DFT results

SrHgO2 (#166), holes by HSE06 + spin-orbit coupling => thermoelectric power at 600 K and a carrier density of 1e+18 cm⁻³ 738 uV/K, thermoelectric power at 600 K and a carrier density of 1e+19 cm⁻³ 540 uV/K, thermoelectric power at 600 K and a carrier density of 1e+20 cm⁻³ 349 uV/K, thermoelectric power at 600 K and a carrier density of 1e+21 cm⁻³ 191 uV/K
Ba3Sc2WO9 (#164), holes by r²SCAN + spin-orbit coupling => thermoelectric power at 600 K and a carrier density of 1e+18 cm⁻³ 810 uV/K, thermoelectric power at 600 K and a carrier density of 1e+19 cm⁻³ 612 uV/K, thermoelectric power at 600 K and a carrier density of 1e+20 cm⁻³ 414 uV/K, thermoelectric power at 600 K and a carrier density of 1e+21 cm⁻³ 223 uV/K
bütschliite K2Ca(CO3)2, electrons by HSE06 + spin-orbit coupling => thermoelectric power at 600 K and a carrier density of 1e+18 cm⁻³ -545 uV/K, thermoelectric power at 600 K and a carrier density of 1e+19 cm⁻³ -349 uV/K, thermoelectric power at 600 K and a carrier density of 1e+20 cm⁻³ -169 uV/K, thermoelectric power at 600 K and a carrier density of 1e+21 cm⁻³ -74 uV/K
talc (Mg3Si4O10(OH)2) (#2), electrons by r²SCAN + spin-orbit coupling => thermoelectric power at 600 K and a carrier density of 1e+18 cm⁻³ -492 uV/K, thermoelectric power at 600 K and a carrier density of 1e+19 cm⁻³ -297 uV/K, thermoelectric power at 600 K and a carrier density of 1e+20 cm⁻³ -124 uV/K
Ca10(PO4)6Se (#147), electrons by HSE06 + spin-orbit coupling => thermoelectric power at 600 K and a carrier density of 1e+18 cm⁻³ -569 uV/K, thermoelectric power at 600 K and a carrier density of 1e+19 cm⁻³ -372 uV/K, thermoelectric power at 600 K and a carrier density of 1e+20 cm⁻³ -189 uV/K, thermoelectric power at 600 K and a carrier density of 1e+21 cm⁻³ -51 uV/K
ScIr3B4 (P63/m), holes by r²SCAN + spin-orbit coupling (remark: The undoped crystal's own electrons and holes change the coefficient by 10 μV/K or more up to 10²¹ per cm³ at 300 K, up to 10²¹ at 600 K and up to 10²¹ at 900 K, and the second set's often at heavier doping and lower temperature too. Those values hang on the overlap, and on giving electrons and holes the same relaxation time. r2SCAN can close a real gap. HSE06 gives these bands no gap) => thermoelectric power at 600 K and a carrier density of 1e+18 cm⁻³ 26 uV/K, thermoelectric power at 600 K and a carrier density of 1e+19 cm⁻³ 26 uV/K, thermoelectric power at 600 K and a carrier density of 1e+20 cm⁻³ 27 uV/K, thermoelectric power at 600 K and a carrier density of 1e+21 cm⁻³ 22 uV/K
YScTeO6 (P-31c), holes by r²SCAN + spin-orbit coupling (remark: The holes are so heavy that they may hop rather than move in bands, which the calculation assumes) => thermoelectric power at 600 K and a carrier density of 1e+18 cm⁻³ 870 uV/K, thermoelectric power at 600 K and a carrier density of 1e+19 cm⁻³ 671 uV/K, thermoelectric power at 600 K and a carrier density of 1e+20 cm⁻³ 473 uV/K, thermoelectric power at 600 K and a carrier density of 1e+21 cm⁻³ 275 uV/K
Bi2(SeO3)2(SeO4) (#15), holes by r²SCAN + spin-orbit coupling (remark: The holes are so heavy that they may hop rather than move in bands, which the calculation assumes) => thermoelectric power at 600 K and a carrier density of 1e+18 cm⁻³ 776 uV/K, thermoelectric power at 600 K and a carrier density of 1e+19 cm⁻³ 578 uV/K, thermoelectric power at 600 K and a carrier density of 1e+20 cm⁻³ 380 uV/K, thermoelectric power at 600 K and a carrier density of 1e+21 cm⁻³ 181 uV/K
Sr2SiSe2S2 (P21/m), holes by r²SCAN + spin-orbit coupling => thermoelectric power at 600 K and a carrier density of 1e+18 cm⁻³ 673 uV/K, thermoelectric power at 600 K and a carrier density of 1e+19 cm⁻³ 474 uV/K, thermoelectric power at 600 K and a carrier density of 1e+20 cm⁻³ 277 uV/K, thermoelectric power at 600 K and a carrier density of 1e+21 cm⁻³ 95 uV/K
LiC5H3O2N4·2H2O (P1), electrons by r²SCAN + spin-orbit coupling => thermoelectric power at 600 K and a carrier density of 1e+18 cm⁻³ -706 uV/K, thermoelectric power at 600 K and a carrier density of 1e+19 cm⁻³ -507 uV/K, thermoelectric power at 600 K and a carrier density of 1e+20 cm⁻³ -310 uV/K, thermoelectric power at 600 K and a carrier density of 1e+21 cm⁻³ -122 uV/K
Cs2MgFe(CN)6 (#225), holes by r²SCAN + spin-orbit coupling => thermoelectric power at 600 K and a carrier density of 1e+18 cm⁻³ 814 uV/K, thermoelectric power at 600 K and a carrier density of 1e+19 cm⁻³ 615 uV/K, thermoelectric power at 600 K and a carrier density of 1e+20 cm⁻³ 417 uV/K, thermoelectric power at 600 K and a carrier density of 1e+21 cm⁻³ 218 uV/K
Cu2GaAlS4 (I-4), holes by HSE06 + spin-orbit coupling => thermoelectric power at 600 K and a carrier density of 1e+18 cm⁻³ 688 uV/K, thermoelectric power at 600 K and a carrier density of 1e+19 cm⁻³ 490 uV/K, thermoelectric power at 600 K and a carrier density of 1e+20 cm⁻³ 302 uV/K, thermoelectric power at 600 K and a carrier density of 1e+21 cm⁻³ 146 uV/K
LiAsF6 (#148), holes by HSE06 + spin-orbit coupling (remark: The holes are so heavy that they may hop rather than move in bands, which the calculation assumes) => thermoelectric power at 600 K and a carrier density of 1e+18 cm⁻³ 944 uV/K, thermoelectric power at 600 K and a carrier density of 1e+19 cm⁻³ 746 uV/K, thermoelectric power at 600 K and a carrier density of 1e+20 cm⁻³ 548 uV/K, thermoelectric power at 600 K and a carrier density of 1e+21 cm⁻³ 349 uV/K
HfOSe (#198), electrons by r²SCAN + spin-orbit coupling => thermoelectric power at 600 K and a carrier density of 1e+18 cm⁻³ -706 uV/K, thermoelectric power at 600 K and a carrier density of 1e+19 cm⁻³ -508 uV/K, thermoelectric power at 600 K and a carrier density of 1e+20 cm⁻³ -314 uV/K, thermoelectric power at 600 K and a carrier density of 1e+21 cm⁻³ -143 uV/K
Ba2PrSbO6 (#225), holes by HSE06 => thermoelectric power at 600 K and a carrier density of 1e+18 cm⁻³ 828 uV/K, thermoelectric power at 600 K and a carrier density of 1e+19 cm⁻³ 630 uV/K, thermoelectric power at 600 K and a carrier density of 1e+20 cm⁻³ 432 uV/K, thermoelectric power at 600 K and a carrier density of 1e+21 cm⁻³ 235 uV/K
ZnAlAsS (#160), electrons by HSE06 + spin-orbit coupling => thermoelectric power at 600 K and a carrier density of 1e+18 cm⁻³ -381 uV/K, thermoelectric power at 600 K and a carrier density of 1e+19 cm⁻³ -194 uV/K, thermoelectric power at 600 K and a carrier density of 1e+20 cm⁻³ -84 uV/K
Ag2MgSiSe4 (#121), electrons by HSE06 + spin-orbit coupling => thermoelectric power at 600 K and a carrier density of 1e+18 cm⁻³ -366 uV/K, thermoelectric power at 600 K and a carrier density of 1e+19 cm⁻³ -180 uV/K, thermoelectric power at 600 K and a carrier density of 1e+20 cm⁻³ -56 uV/K
IrGeP (#31), electrons by r²SCAN + spin-orbit coupling (remark: The undoped crystal's own electrons and holes change the coefficient by 10 μV/K or more up to 10¹⁸ per cm³ at 300 K, up to 10²⁰ at 600 K and up to 10²⁰ at 900 K, and the second set's often at heavier doping and lower temperature too. Those values, of which some even have their sign reversed, hang on the gap, and on giving electrons and holes the same relaxation time. r2SCAN usually makes a gap too narrow. HSE06 gives these bands a gap of 0.45 eV) => thermoelectric power at 600 K and a carrier density of 1e+18 cm⁻³ 90 uV/K, thermoelectric power at 600 K and a carrier density of 1e+19 cm⁻³ -41 uV/K, thermoelectric power at 600 K and a carrier density of 1e+20 cm⁻³ -221 uV/K, thermoelectric power at 600 K and a carrier density of 1e+21 cm⁻³ -81 uV/K
defect chalcopyrite ZnIn2Se4, holes by HSE06 + spin-orbit coupling => thermoelectric power at 600 K and a carrier density of 1e+18 cm⁻³ 615 uV/K, thermoelectric power at 600 K and a carrier density of 1e+19 cm⁻³ 419 uV/K, thermoelectric power at 600 K and a carrier density of 1e+20 cm⁻³ 234 uV/K, thermoelectric power at 600 K and a carrier density of 1e+21 cm⁻³ 96 uV/K
CdZnSn2As4 (#82), holes by HSE06 + spin-orbit coupling => thermoelectric power at 600 K and a carrier density of 1e+18 cm⁻³ 506 uV/K, thermoelectric power at 600 K and a carrier density of 1e+19 cm⁻³ 351 uV/K, thermoelectric power at 600 K and a carrier density of 1e+20 cm⁻³ 178 uV/K, thermoelectric power at 600 K and a carrier density of 1e+21 cm⁻³ 74 uV/K
Ba3SrGe2 (Ibam), holes by r²SCAN + spin-orbit coupling (remark: The undoped crystal's own electrons and holes change the coefficient by 10 μV/K or more up to 10¹⁹ per cm³ at 300 K, up to 10¹⁹ at 600 K and up to 10²⁰ at 900 K, and the second set's often at heavier doping and lower temperature too. Those values, of which some even have their sign reversed, hang on the gap, and on giving electrons and holes the same relaxation time. r2SCAN usually makes a gap too narrow. HSE06 gives these bands a gap of 0.24 eV) => thermoelectric power at 600 K and a carrier density of 1e+18 cm⁻³ -33 uV/K, thermoelectric power at 600 K and a carrier density of 1e+19 cm⁻³ 102 uV/K, thermoelectric power at 600 K and a carrier density of 1e+20 cm⁻³ 175 uV/K, thermoelectric power at 600 K and a carrier density of 1e+21 cm⁻³ 48 uV/K
TaGa3 (I4/mmm), electrons by HSE06 + spin-orbit coupling => thermoelectric power at 600 K and a carrier density of 1e+18 cm⁻³ -14 uV/K, thermoelectric power at 600 K and a carrier density of 1e+19 cm⁻³ -14 uV/K, thermoelectric power at 600 K and a carrier density of 1e+20 cm⁻³ -16 uV/K, thermoelectric power at 600 K and a carrier density of 1e+21 cm⁻³ -35 uV/K
GaAlF6 (R-3), holes by r²SCAN + spin-orbit coupling (remark: The holes are so heavy that they may hop rather than move in bands, which the calculation assumes) => thermoelectric power at 600 K and a carrier density of 1e+18 cm⁻³ 898 uV/K, thermoelectric power at 600 K and a carrier density of 1e+19 cm⁻³ 699 uV/K, thermoelectric power at 600 K and a carrier density of 1e+20 cm⁻³ 501 uV/K, thermoelectric power at 600 K and a carrier density of 1e+21 cm⁻³ 303 uV/K
K2WO4 (C2/m), electrons by r²SCAN + spin-orbit coupling => thermoelectric power at 600 K and a carrier density of 1e+18 cm⁻³ -534 uV/K, thermoelectric power at 600 K and a carrier density of 1e+19 cm⁻³ -339 uV/K, thermoelectric power at 600 K and a carrier density of 1e+20 cm⁻³ -165 uV/K, thermoelectric power at 600 K and a carrier density of 1e+21 cm⁻³ -66 uV/K